DFT-PBEsol gives the band of the rock of CH3 bonded to C (mixed with the rock of CH3 bonded to N; C-C stretch of CH3 bonded to C; the highest in wavenumber of 3 such; 3 modes per cell) at the reacting site before the step O-H* + O-Hf(NEtMe)3* → (O)2Hf(NEtMe)2* + HNEtMe (earlier: Hf(NEtMe)4 binds at O-H and loses NEtMe as HNEtMe) on SiO2 (amorphous, surface OH: 4.1 nm⁻²) (cell covering 1.5 square nanometres) (remark: such values missed their lab check in r2SCAN+rVV10; one small patch, and a learned potential made the glass) a mean harmonic wavenumber weighted by IR intensity of 1046 cm⁻¹.
DFT-PBEsol predicts that the band of the Si-H stretch of SiH bonded to three Si (mixed with the antisymmetric Ge-H stretch of GeH3 bonded to Si; one mode per cell) at the reacting site after the step GeH4(g) → GeH3* + H* (at an adatom and the nearest rest atom (bare Si and bare Si)) on clean Si(111)-(2×2) adatom surface (cell covering 1.5 square nanometres) (remark: the product may have lower forms) has a vibrational frequency in the harmonic approximation of 2089 cm⁻¹.